Simulation summary

Task: estimate the PBEsol result for a neutral Ni vacancy (next to 2 Co and 10 Ni) in CoNi7 in Fm-3m (32-atom cell).
Answer: mean radial shift ⟨Δr⟩ of the defect's first neighbours (negative if inward) -0.028 Å and greatest distance moved by any host atom 0.037 Å

Task: estimate the HSEsol result for the (1 0 1) tetragonal Cu2ZnBr4 surface in I-42m (5.0 Å thick layer).
Answer: computed smallest direct gap 3.562 eV

Q: What does MGGAC give for the (0 1 0) orthorhombic Y2NiP surface in Amm2 (11.6 Å thick layer)?
A: The WF is 3.73 eV.

Task: estimate the HSE06 result for a sheet of rhombohedral MnPdTe2 in R3m (2L).
Answer: computed band gap 0.00 eV

Q: What does PBEsol give for tetragonal Ca2Ag2CoO2S2 in I4/mmm?
A: The V/N is 15.0 Å³/atom.

Task: estimate the r2SCAN result for monoclinic Pd7Au5 in C2/m.
Answer: density of states N(E) averaged over approximately EF ± 0.4 eV 1.161 states/eV per atom

Q: What does HSE06 give for monoclinic Re3Cl8F in C2/m (intermediate defect pair) (remark: doubtful: it includes the strain energy of another functional's geometry)?
A: The pair interaction energy E_int (negative values indicate attraction) is 0.377 eV.

Task: estimate the LDA+U result for W_{Ni} in γ-nickel(II) orthosilicate (with 25% tungsten) (remark: doubtful: the moment doesn't fit the electron count, so bands are partly filled on this k-mesh).
Answer: total magnetization of the cell 7.658 μ_B and maximum spin magnetic moment on a single atom 1.845 μ_B

Q: What does r²SCAN+D3(BJ)-ATM give for neutral V_{Rb} in tetragonal Rb2CuF5 in P4/mmm (32-atom supercell) (remark: doubtful)?
A: The total magnetization of the cell is 0.001 μ_B and the maximum spin magnetic moment on a single atom is 1.005 μ_B.

Q: What does PBEsol give for the (1 1 0) cubic RuCoGa2 surface in Fm-3m (8.3 Å thick layer)?
A: The surface energy γ is 1.96 J/m^2.

Q: What does PBEsol give for the (11-20) surface of Cs2NaFeH6 in P-3m1 (12.3 Å film)?
A: The conduction band minimum below the vacuum level is 2.20 eV.

Q: What does HSE06 give for a neutral N interstitial in Mg9In2Sn in P4/mmm (24-atom cell)?
A: The density of states N(E) averaged over approximately EF ± 0.4 eV is 0.350 states/eV per atom.

Q: What does HSE06 give for Cd substituting for Fe in MnZnFe4O8 in F-43m (1 in 8)?
A: The total magnetization of the cell is 44 μ_B and the maximum spin magnetic moment on a single atom is 4.289 μ_B.

Q: What does LDA give for tetragonal Cd4FeOSe4 in I-4?
A: The density of states N(E) averaged over approximately EF ± 0.4 eV is 0.345 states/eV per atom, the spin polarization around the Fermi energy is -96.08 % and the maximum spin magnetic moment on a single atom is 3.416 μ_B.

Task: estimate the r2SCAN result for Nb3V3CoRh in R3.
Answer: bulk modulus B 213 GPa

Task: estimate the PBEsol result for the (1 1 0) tetragonal FePd2Au surface in P4/mmm (3.9 Å thick layer).
Answer: average nearest-neighbour interatomic distance 2.568 Å, film thickness t from the outermost nuclear positions 2.029 Å and closest atom–atom distance 2.484 Å